First-principles data

Crystal; Space group; Case; Method; O Bader charge (one atom, 2.3 Å from the defect center) [e]; Si Bader charge (one atom, 2.3 Å from the defect center) [e]; O Bader charge (one atom, 2.4 Å from the defect center) [e]; O Bader charge (one atom, 2.5 Å from the defect center) [e]; O Bader charge (one atom, 2.7 Å from the defect center) [e]; O Bader charge (one atom, 3.0 Å from the defect center) [e]
α-quartz SiO2; P3221; Al on Si's site next to a vacancy of O, charge +1; r2SCAN; -1.60; 3.21; -1.60; -1.61; -1.60; -1.62